First-principles data

crystal; symmetry; case; theory; remark; ΔE relative to P4/mmm [meV/atom]
tetragonal LiInO2; P4/mmm, no. 123; started as P4mm; TPSS; doubtful: it includes the strain energy of another functional's geometry; -0.20
PbBi; R-3m; -; WC; doubtful: it includes the strain energy of another functional's geometry; 4.09
Ba2SnTiO6; Fm-3m; -; SevenNet-l3i5+D3(BJ) (machine-learned potential); -; -11.95
Ba2ZrTiO6; Fm-3m; -; r2SCAN; -; -12.36
Sr2SnTiO6; Fm-3m; -; r2SCAN; doubtful: it includes the strain energy of another functional's geometry; -8.29
rhombohedral RuIr; R-3m, no. 166; -; MACE-MPA-0 (machine-learned potential); -; 20.54
tetragonal Sr2PbTiO6; I4/m, no. 87; -; PBE; doubtful: it includes the strain energy of another functional's geometry; -71.70
Sr2HfSnO6; I4/m; -; PBEsol; -; -40.24
AgIn; Pm-3m; -; PBEsol+SOC; doubtful: it includes the strain energy of another functional's geometry; 28.16
tetragonal AgSbTe2; P4_2/mmc, no. 131; -; MACE-MPA-0 (machine-learned potential); -; 69.72
rhombohedral NaBiTe2; R-3m, no. 166; -; r2SCAN; -; -128.7
tetragonal Pb2HfTiO6; P4/mmm, no. 123; started as Pmmm; PBE; -; 0.00
tetragonal Ca2ZrHfO6; P4mm, no. 99; -; MACE-MPA-0 (machine-learned potential); -; -61.00
tetragonal Pb2ZrTiO6; P4mm, no. 99; -; PBEsol; -; -47.24
Sr2ZrTiO6; I4/m; -; LAK; doubtful: it includes the strain energy of another functional's geometry; -32.77
NaLaZr2O6; Fm-3m; -; PBE; doubtful: it includes the strain energy of another functional's geometry; 87.46
hexagonal LiCuH2; P6_3/mmc, no. 194; -; optB88-vdW; doubtful: it includes the strain energy of another functional's geometry; 75.90
rhombohedral BiSb; R3m, no. 160; -; PET-OMat-S (machine-learned potential); -; -62.17
orthorhombic Mg3ZnO4; Cmmm, no. 65; -; rigid-ion Morse (force field); -; -0.55
GaSb; Pa-3; -; rev-vdW-DF2; doubtful: it includes the strain energy of another functional's geometry; -165.5
cubic NiCu; Pm-3m, no. 221; -; EAM (force field); -; 88.22
Ce3ZrO8; C2/c; -; PBE; doubtful: it includes the strain energy of another functional's geometry; -11.92
rhombohedral SmLa; R-3m, no. 166; -; PBE; doubtful: it includes the strain energy of another functional's geometry; -23.73
rhombohedral TiW; R-3m, no. 166; -; r2SCAN; doubtful: it includes the strain energy of another functional's geometry; 151.2